| Crystal | Case | Theory | Remark | Result |
|---|---|---|---|---|
| isolated system of one neutral krypton atom and one neutral cesium atom | lowest state found, E(AB) − E(A) − E(B) | scalar-relativistic Hartree-Fock | not checked against measurements | interaction energy (0.3 Å apart) 11445.4 eV; interaction energy (0.35 Å apart) 7822.8 eV; interaction energy (0.4 Å apart) 5380.8 eV; interaction energy (0.45 Å apart) 3829.4 eV; interaction energy (0.5 Å apart) 2828.1 eV; interaction energy (0.6 Å apart) 1655.4 eV |
| isolated system of one neutral vanadium atom and one neutral thallium atom | lowest state found, E(AB) − E(A) − E(B) | scalar-relativistic CCSD(T) | not checked against measurements; lacks spin-orbit coupling, which matters here | interaction energy (1.6 Å apart) 16.94 eV; interaction energy (1.8 Å apart) 7.306 eV; interaction energy (2 Å apart) 2.682 eV; interaction energy (2.2 Å apart) 0.544 eV; interaction energy (2.4 Å apart) -0.575 eV |
| isolated system of one neutral potassium atom and one neutral bismuth atom | lowest state found, E(AB) − E(A) − E(B) | scalar-relativistic ωB97M-V | not checked against measurements | interaction energy (0.3 Å apart) 9062.7 eV; interaction energy (0.35 Å apart) 6115.3 eV; interaction energy (0.4 Å apart) 4236.8 eV; interaction energy (0.45 Å apart) 3013.9 eV; interaction energy (0.5 Å apart) 2208.4 eV; interaction energy (0.6 Å apart) 1267.4 eV |
| isolated system of one neutral beryllium atom and one neutral iron atom | lowest state found, E(AB) − E(A) − E(B) | scalar-relativistic ωB97M-V | not checked against measurements | interaction energy (0.8 Å apart) 45.34 eV; interaction energy (0.9 Å apart) 26.97 eV; interaction energy (1 Å apart) 16.72 eV; interaction energy (1.1 Å apart) 10.85 eV; interaction energy (1.2 Å apart) 6.952 eV; interaction energy (1.3 Å apart) 4.421 eV |